A 2D form of ScBiSb<sub>2</sub>Se<sub>3</sub>Te<sub>3</sub> (Pm, No. 6) (2 layers) was studied in vdW-DF-C09 (remark: doubtful), where its electron affinity χ equals 5.3 eV.

Within HSE06@PBE, a (110) slab of orthorhombic tridymite (SiO<sub>2</sub>) (C222<sub>1</sub>, No. 20) (8.8 Å film) is found to have an electron affinity χ of 4.0 eV. In experiments on SiO2 (phase not stated), the electron affinity is 0.9 eV.

Within PBE+D3(BJ), Cd<sub>2</sub>ZnCl<sub>6</sub> (cadmium zinc chloride) (C2/m, No. 12) is found to have an electron band mass of 0.38 m₀.

Within LDA, a (10-10) slab of intermetallic AgPd<sub>2</sub>AuSn<sub>2</sub> (P-3m1, No. 164) (12.1 Å film) (remark: doubtful: it includes the strain energy of another functional's geometry) is found to have a γ<sub>surf</sub> of 1.3 J/m2.

Within r²SCAN, a (010) slab of intermetallic Ag<sub>2</sub>CuSn (P2<sub>1</sub>/m, No. 11) (9.1 Å film) is found to have a calculated VBM–CBM gap of 0.0 eV.

Within PET-OMat-S (machine-learned potential), WSiC2 (R3m) is found to have a volume of 12 Å^3/atom.

A Sb-on-Si substitution (site 3 of 3) in TaSiC<sub>2</sub> (P3m1, No. 156) (1 in 9) was studied in AM05, where its DOS near E<sub>F</sub> (about ±0.4 eV) equals 0.353 states/eV per atom.

Within PBE+D3, In<sub>6</sub>AlGaP<sub>8</sub> (indium aluminum gallium phosphide) (Pm, No. 6) (remark: doubtful: it includes the strain energy of another functional's geometry) is found to have an energy of mixing ΔE<sub>mix</sub> (reference states: In<sub>3</sub>AlP<sub>4</sub> and In<sub>3</sub>GaP<sub>4</sub>, both in space group R3m) of 0.366 meV atom⁻¹.

Within r²SCAN, PbHgS<sub>2</sub> (lead mercury sulfide) (R3m, No. 160) is found to have a cell parameter a of 4.104 Å, a lattice parameter c of 22.60 Å, a ρ of 7.133 g cm⁻³, a nearest-neighbor distance averaged over all atoms of 2.617 Å and a minimum nearest-neighbour distance of 2.542 Å.

Within r²SCAN, a neutral missing Sn atom in α-PbO2-type SnO<sub>2</sub> (48-atom cell) is found to have an average outward displacement of the defect's nearest neighbors of 0.037 Å and a greatest distance moved by any host atom of 0.210 Å.

A 2D form of InGaSe<sub>2</sub> (indium gallium selenide) (Pm, No. 6) (1 layer) was studied in HSE06@PBE, where its calculated VBM–CBM gap equals 2.5 eV.

Within vdW-DF-C09, AlB<sub>3</sub>P<sub>4</sub> (P-43m, No. 215) is found to have an energy of mixing ΔE<sub>mix</sub> (reference states: AlP and BP, both in space group F-43m) of 247.3 meV atom⁻¹.

LaLuO<sub>3</sub> (lanthanum lutetium oxide) (P3m1, No. 156) was studied in GGA-PBE (remark: doubtful), where its directionally averaged hole effective mass (harmonic mean) equals 1.143 m₀.

A (11-20) slab of intermetallic FeCo<sub>2</sub>Ni<sub>4</sub> (R-3m, No. 166) (4.9 Å film) was studied in EAM (force field), where its γ<sub>surf</sub> equals 2.1 J/m2.

A Bi-on-Te substitution in wurtzite BeTe (P6<sub>3</sub>mc, No. 186) (1 in 18) was studied in r²SCAN, where its substitution energy equals 2.5 eV.

Within PBE+D3(BJ), InGaSeTe (Pm, No. 6) is found to have a formation energy of -0.4 eV per atom.